{"formula": "Cs3MnF6", "sg": "I4/mmm", "xc": "DFT-HSE06", "theoretical least direct gap [eV]": 3.55}
{"formula": "tetragonal MgHfAgIn", "sg": "P4mm", "xc": "DFT-r2SCAN", "unscreened plasma energy of free electrons [eV]": 4.64, "least unscreened plasma energy over polarisations [eV]": 4.50, "lowest plasmon [eV]": 11.72, "plasmonic quality −ε1/ε2 at 633 nm": 0.01, "sunlight absorbed by an opaque piece [%]": 40, "daylight through a 10 nm film [%]": 20}
{"formula": "orthorhombic La2PtZn3", "sg": "Pmm2", "xc": "DFT-r2SCAN", "unscreened plasma energy of free electrons [eV]": 3.58, "least unscreened plasma energy over polarisations [eV]": 2.98, "lowest plasmon [eV]": 12.16, "plasmonic quality −ε1/ε2 at 633 nm": 0.89, "sunlight absorbed by an opaque piece [%]": 33, "daylight through a 10 nm film [%]": 39}
{"formula": "hexagonal Sc10Sn3Bi3", "sg": "P-62m", "case": "tin-119 Mössbauer spectra", "xc": "DFT-r2SCAN", "isomer shift against CaSnO3 or SnO2 (Sn) [mm/s]": 1.78, "quadrupole splitting (Sn) [mm/s]": -0.93, "field gradient Vzz (Sn) [×10²¹ V/m²]": 10.9, "field gradient's asymmetry (Sn)": 0.41}